DFT results

When Hg3AsS4Cl (P63mc) is calculated with HSE06+D3, the formation enthalpy is -0.33 eV atom⁻¹.

We ran r²SCAN+D4 on (POBr3)(P4O8) (P1, triclinic) and found that its formation enthalpy is -1.60 eV atom⁻¹.

We ran r2SCAN on KTiNbO5 (Pnma, orthorhombic) and found that its formation enthalpy is -2.98 eV atom⁻¹.

We ran r2SCAN on Sr2CoO4 (I4/mmm) and found that its formation enthalpy is -2.30 eV atom⁻¹.

When Y3SbSe6 (P21/m) is calculated with r²SCAN+D4, the formation enthalpy is -1.65 eV atom⁻¹.

In the lab, LiIO3 (P63) shows a formation enthalpy of -120.31 kcal/mol (298 K). When lithium iodate (P6_3, hexagonal) is calculated with r²SCAN+rVV10, the formation enthalpy is -1.05 eV atom⁻¹.

We ran PBE on Sc3AlO6 (R3, rhombohedral) and found that its formation enthalpy is -3.34 eV atom⁻¹.

When ZrNbCo2Sn2 (P-4m2) is calculated with PBEsol, the formation enthalpy is -0.42 eV atom⁻¹.

We ran r2SCAN on RbNbF3 (Pm-3m, cubic) and found that its formation enthalpy is -2.61 eV atom⁻¹.

When MgWO4 (P2/c) is measured, the formation enthalpy is -345.2 kcal/mol, or -2.495 eV/atom (298 K). We ran PBE on wolframite-type MgWO4 (P2/c) and found that its formation enthalpy is -2.43 eV atom⁻¹.

We ran r2SCAN on MgCdB2O5 (P1, triclinic) and found that its formation enthalpy is -2.42 eV atom⁻¹.

When TiHgB (P6_3/mmc, hexagonal) is calculated with r2SCAN, the formation enthalpy is -0.59 eV atom⁻¹.